Simulation summary

Pd2AuIn3 [P-3m1] by DFT (PBEsol) -> bulk modulus 118 GPa
MgZnO2 [P-3m1], -0.5% uniaxial strain along [0001] by HSE06+BSE -> n_BSE(589 nm) 1.955
CaZnAl [P4/nmm] by r2SCAN meta-GGA -> crystallographic density Dx 3.238 g/cm^3, mean NN distance 2.802 Å, a-axis length 4.384 Å, length of lattice vector c 7.067 Å, average nearest-neighbor distance at the 4-coordinate Al site 2.625 Å
ZrNb2CN2 [I4/mmm] by MACE-MPA-0 (machine-learned potential) -> volume per atom 12 Å3/atom
Lu2TeSeH2 [P-6m2], 1 + 1 superlattice by r2SCAN+D4 -> one-third of the trace of the high-frequency dielectric tensor 9.204, n_avg (long-wavelength limit, mean over directions) 3.034
Cd2HgS3 [P3m1] by PET-OMAD-S (machine-learned potential) -> lattice thermal conductivity (κxx + κyy + κzz)/3 at room temperature 2.414 W/(m·K), in-plane (⊥ c) lattice thermal conductivity at room temperature 2.877 W/(m·K), c-axis κ_lat at room temperature 1.488 W/(m·K), direction-averaged lattice contribution to the thermal conductivity at room temperature with every element isotopically pure 2.458 W/(m·K)
CuO [Pca21], on the lattice of SnO by HSE06 hybrid DFT -> total magnetic moment per atom 0.5 Bohr magnetons per atom
Ca2IrCuC [P4/mmm] by DFT (PBEsol) -> lowest ω_opt(Γ) (< 0 if imaginary) -26.80 1/cm
Ta2Co3Ru3 [Fmmm] by DFT (PBEsol) -> volume per atom 13 Å3/atom
LaYCo [Immm] by r2SCAN meta-GGA -> a-axis length 3.618 Å, b 7.234 Å, length of lattice vector c 11.94 Å, crystallographic density Dx 6.093 g/cm^3, mean NN distance 2.680 Å, shortest La nearest-neighbour distance 2.608 Å
MgPbS2 [C2/m] by GW (G0W0@r2SCAN) -> theoretical Eg 1.8 eV
Ba4SSe3 [P4/mmm] by DFT-LDA -> theoretical direct band gap 1.697 eV